Compound, Space group, Case, Method, Remark, Result
SrAgCu, -, "(11-20) thin film, ~11 Å thick", HSE06, -, calculated band gap 0.00 eV
TiAgIn, P63/mmc, "(11-20) surface, 9.3 Å film", HSE06, -, calculated band gap 0.00 eV
TiV2Ir, #216, -, r²SCAN, -, density of states within about 0.2 eV of the Fermi level 0.749 states/eV per atom; mean Fermi velocity 3.683 10⁵ m/s
Au2AgIn2Sn, #115, "Ge substitutional on Sn, 1 of 4 replaced", PBEsol, -, substitution energy 0.41 eV
Ag2Cu2Al3, #160, "neutral vacancy on the Cu sublattice (next to 6 Al and 6 Cu), 28-atom host supercell, chemical potentials taken from the elemental phases", MS-PBEl, doubtful: it includes the strain energy of another functional's geometry, defect formation energy 0.96 eV
Ca2Au3InAl4, #115, "Hg substitutional on In, 1 of 4 replaced", r²SCAN+SOC, -, density of states within about 0.4 eV of the Fermi level 0.387 states/eV per atom
Zr2WMoS8, Pmm2, "neutral S vacancy (next to 2 Mo and 1 Zr), 24-atom cell, from the pure elements", PET-MAD-S 1.6 (machine-learned potential), doubtful: it includes the strain energy of another functional's geometry, defect formation energy 2.83 eV
CrZn4, -, "(110) thin film, parent-cubic {210} orientation, thickness of about 13 Å, with replacement of the outermost zinc by silver", HSE06, -, work function 4.13 eV
half-Heusler TiPtGe, F-43m, "Ir substituting for Ge, 1 in 8", LDA, doubtful, net spin moment of the cell 0.496 μB; largest spin moment on one atom 0.165 μB
Ge2Bi3SbTe8, #8, -, rev-vdW-DF2, -, energy of formation -0.15 eV/atom
BaCaZnBi2, #36, "(100) face, slab thickness = 9.5 Å", vdW-DF3-opt1, -, ionization energy 3.74 eV
orthorhombic perovskite scandium aluminate, -, "H substitutional on O (site 1 of 2), 1 of 24 replaced", SOGGA11, -, net spin moment of the cell 0.999 μB; largest spin moment on one atom 0.450 μB
Co2Cu2Al, I4/mmm, "(001) surface, 14.2 Å film", PBEsol+DMFT, -, largest lasting moment of a d shell in the paramagnet 0.600 μB; largest instantaneous moment of a d shell 1.449 μB; mass enhancement of the quasiparticles 1.901
IrRh3, #47, "(110) face, slab thickness = 6.6 Å", SOGGA, doubtful: it includes the strain energy of another functional's geometry, surface energy 2.65 J/m2
YSc4, #139, "(110) face, slab thickness = 4.7 Å", HISS, -, density of states within about 0.2 eV of the Fermi level 1.101 states/eV per atom
TlNiGaF6, #149, "(11-20) face, slab thickness = 10.4 Å", r²SCAN, -, electron affinity 4.20 eV
MgHf2In, #123, -, PET-OMat-S (machine-learned potential), -, volume 21.4 Å³/atom
AgSnSb, #216, "(110) face, slab thickness = 7.1 Å", SevenNet-0 (machine-learned potential), -, surface energy 0.27 J/m2
Rb3HCl2, -, "(11-20) thin film, ~9 Å thick ({110} of the parent cubic lattice)", PBEsol, -, electron affinity 1.03 eV
Ti3Rh2NiGaAl2, #38, "neutral Ni on the Ti site (site 2 of 2), calculated in a cell of 27 atoms", optB88-vdW, -, density of states within about 0.4 eV of the Fermi level 0.683 states/eV per atom
AsTeS2, P1, "Ge substituting for As (site 1 of 2), 1 in 8", PBEsol, -, substitution energy 0.05 eV
cooperite (platinum(II) sulfide), -, "Nb substitutional on Pt, 1 of 16 replaced", r²SCAN, -, lattice constant a 3.505 Å; lattice constant c 6.134 Å; mean distance from the doped site to its 4 nearest neighbours 2.480 Å; change in volume per atom 0.900 %
In3Ga5P2As6, P1, "Zn substituting for In (site 3 of 3), 1 in 6", PET-OMAD-S (machine-learned potential), -, substitution energy 0.17 eV
V3Sn, P4/mmm, "As substituting for Sn, 1 in 8", r²SCAN, -, lattice constant a 4.105 Å; lattice constant c 3.522 Å; mean distance from the doped site to its 12 nearest neighbours 2.717 Å; change in volume per atom -1.471 %